First-principles data

clean ruthenium (0001) surface, reaction HfCp(NMe2)3 → C11H22HfN3* + H* (by C-H scission; HfCp(NMe2)3 = (cyclopentadienyl)tris(dimethylamido)hafnium) at a full inhibitor layer of butylamine (bound by BuNH2 → C4H10N* + ½ H2; 2.5 per nm²), less one molecule per cell,, 1.57 nm² cell | rev-vdW-DF2//r²SCAN+rVV10 (remark: not checked against measurements; an unconfirmed saddle) | E<sub>TS</sub> relative to the separated reactants: -0.96 eV | activation energy from the adsorbed state: 0.74 eV | change in transition-state energy due to the inhibitor (inhibited − uninhibited, most favorable site on each): 1.38 eV